Simulation summary

Within r2SCAN meta-GGA, rhombohedral magnesium rhodium hydride (Mg3Rh2H12) (R3) is found to have a formation energy per atom of -0.33 eV atom⁻¹. Within r²SCAN+U, orthorhombic copper manganese oxide (CuMnO2) (Pnma) is found to have a theoretical density of 5.38 g cm⁻³ and an energy above the convex hull of competing phases of 9 meV per atom. Experiment gives CuMnO2 (crednerite, C2/m) a density of 5.3 g/cm³.